Calculated properties

| Compound | Space group | Case | Method | Remark | Result |
|---|---|---|---|---|---|
| amorphous In-Ga oxide (In:Ga = 1:5) | - | Ga atom (bonded to 4 O; to 5 O without the defect; 3.56 Å from the defect) at an O vacancy (charge 0; the missing O was bonded to 1 In and 2 Ga; nearest metals In at 1.4 Å, Ga at 1.5 Å, Ga at 2.5 Å, In at 3.4 Å and Ga at 3.6 Å) | r²SCAN | not checked against measurements; a learned potential made the glass; with the core hole its sign may differ | initial-state gallium 1s core-electron binding energy minus its mean value in the film without defects 0.19 eV; Ga 1s BE shift (initial state only, same atom, defective minus pristine) -0.05 eV |
| amorphous 3:1:2 indium-gallium-zinc oxide | - | Ga atom (bonded to 4 O; 3.81 Å from the defect) at interstitial H (charge +1; as a hydroxyl; nearest metals Zn at 2.3 Å, Zn at 2.5 Å, Zn at 2.8 Å, Ga at 3.1 Å and Zn at 3.1 Å) | r²SCAN | such values missed their lab check; a learned potential made the glass | ⁷¹Ga quadrupolar coupling constant C_Q 10.8 MHz; quadrupolar asymmetry parameter η_Q 0.84 |
| rutile TiO2 with 3 P for Ti and 1 Li for Ti in 16 formula units | - | lowest arrangement found, stress-free, space group P1, the ideal rutile cell's axes a ≤ b, single domain at 0 K and fixed strain | r2SCAN+rVV10 with PBEsol's Born charges and ε∞ | this method missed its lab check; the rutile cell can't hold a distortion that may lower it; the cell is polar, so this may be a frozen ferroelectric's response; undoped rutile TiO2 comes out much too soft | smallest principal value of the zero-frequency dielectric tensor 36.2; median eigenvalue of the static permittivity tensor ε_s 40.3; largest eigenvalue of the static dielectric tensor 52.4 |
| α-quartz SiO2(10-10) with 7.6 vicinal silanols per nm², after replacing 5.3 OH per nm² by F | - | removal of one surface atom as SiF4(g), A = 1.31 nm² per surface cell | r2SCAN+rVV10 | not checked against measurements; an upper bound | minimum removal energy over the sites sampled, any ligands coming from the surface 5.33 eV |
| NbAl3 | I4/mmm | manganese replacing aluminum, most favorable crystallographically distinct site | PBEsol on r2SCAN geometries | not checked against measurements | Mn impurity formation energy, referenced to bulk Mn and bulk Al 1.19 eV |
| HfZrO4 | Pc | Si on Hf's site next to Ta on Hf's site, polar orthorhombic phase, Hf and Zr in alternate (001) planes, charge +1, atom: O with 1 Si at 1.70 Å, 2 Zr at 2.20 to 2.39 Å and 1 Hf at 2.79 Å, 1.7 Å from the defect | r²SCAN | - | O Bader charge q (ground state) -1.49 e; Δq_Bader(O) relative to the pristine bulk -0.15 e |
| zinc-blende SiGe | - | manganese interstitial, an ordered alloy, charge +1, spin 2, about C3v symmetry, nucleus: Si with 4 Ge at 2.39 to 2.40 Å, 4.61 Å from the atom with the most spin, mean of 6 alike | DD-PBE0 on HSE06 geometries | - | Voronoi atomic spin population ρ 0.004 electrons |
| amorphous 2:3:1 indium-gallium-zinc oxide | - | Zn atom (bonded to 5 O at 1.93 to 2.20 Å), undefected host, quenched structure no. 5 | r²SCAN | such values missed their lab check; a learned potential made the glass | C_Q(⁶⁷Zn) -21.5 MHz; quadrupolar asymmetry parameter η_Q 0.51 |
| Sn in place of one Al atom 2.9 Å below the Al-terminated NiAl(100) surface | - | - | r2SCAN+rVV10 on rescaled rev-vdW-DF2 geometries | the same calculation in rev-vdW-DF2 missed its lab check on pure metals; the clean slab may be magnetic | formation energy of substitutional Sn on the Al site (relative to bulk solid α-Sn and Al) 1.71 eV |
| N on O's site with added H near the interface of amorphous SiO2 on amorphous InGaZnO4 (model 2) | - | 3.5 Å into the amorphous InGaZnO4 from interface 2 | TASK | one site in one model; shallow levels aren't counted; the passivant doesn't stay bonded at the defect; includes a wider rearrangement of the stack; a charge that is stable in HSE06 wasn't tried in r2SCAN; its depth differs with its charge | stable charge state at the a-InGaZnO4 VBM 4 e; stable charge state at the CBM of amorphous InGaZnO4 0.00 e |
| first transition state in the aqueous cleavage of the Si-Si bond of SiF3-SiH3 (a cluster model of silicon) by HF2⁻ with NH4⁺ | - | 3 further explicit waters, etchant at 1 mol/L, its parts already together, associative path; at this point: Si-F forms and H transfer | ωB97M-V/SMD//B3LYP-D4 | - | Wiberg bond index of the Si–Si bond to the leaving group 0.93; IAO-derived charge of the silicon center 1.65 e; q_IAO(leaving Si) 0.35 e; forming-bond Si–F Wiberg index 0.18 |
| (0001) surface of GaN with an Cl : top-Ga ratio of 3 : 4 | - | etch step *GaCl2 + HCl(g) → *GaCl2-Cl + H (on 1 N), where Cl is shared with Ga and Ga (HCl splitting its H-Cl bond), A = 1.05 nm² per surface cell | RPBE//r2SCAN+rVV10 | not checked against measurements; a higher saddle may lie on the way; a lower path may exist; the polar slab has an unscreened field; the saddle covers only a later part of the step; the saddle covers only part of the step | activation energy of the reverse reaction 1.00 eV |
| the aqueous cleavage of the B-N bond of B(NH2)2-NHB(NH2)2 (a cluster model of boron nitride) by HF2⁻ | - | 3 further explicit waters, etchant at 1 mol/L, associative path | LC-ωPBE-D3(BJ)/SMD//B3LYP-D4 | this method missed its lab check | ΔG‡ at 25 °C (maximum rise in G from the reactants or any prior minimum) 63.2 kJ/mol; log10 of the Eyring rate constant per bond (s⁻¹) at 25 °C and 1 M etchant 1.7 |
| Si2CN4 | Aea2 | lead replacing carbon | G₀W₀@r2SCAN + r2SCAN relaxation energies | spin-orbit coupling matters here, and is left out; the host's gap may be too narrow; not converged with the cell's size; not checked against measurements | (+/0) defect level above the top of the valence band 1.36 eV; (0/−) defect level above the top of the valence band 3.13 eV; (−/2−) defect level above the top of the valence band 3.88 eV |
| film of HfO2 on SiO2-covered Si(110) | - | O atom (bonded to 1 Si at 1.63 Å and 1 Hf at 1.91 Å with an angle of 163°; 5.1 Å from the defect's centre; at the SiO2/HfO2 interface nearest the channel's lower face) at interstitial H (charge -1; 0.6 Å into the amorphous SiO2 from the SiO2/HfO2 interface nearest the channel's lower face) in a stack | PBEsol ΔSCF on HSE06 geometries | atoms' shifts narrowly missed their lab check; one small model of the interface | ΔE_B(O 1s) relative to the same atom in the defect-free system -0.15 eV; ΔE_B^initial(O 1s) vs. the same atom without the defect -0.15 eV; O 1s ΔBE, final-state part (with defect minus without, same atom) 0.00 eV |
| reaction Rh(acac)(cod)* → Rh(cod)* + acac* on Rh(111) precovered with 5.7 CO per nm² | - | 1.57 nm² cell, acac: acetylacetonate, cod: 1,5-cyclooctadiene | rev-vdW-DF2 | this method missed its lab check on clean surfaces' barriers; DFT didn't follow the whole path | activation energy from the adsorbed reactant 0.42 eV; transition-state energy relative to the gas-phase reactant -2.43 eV |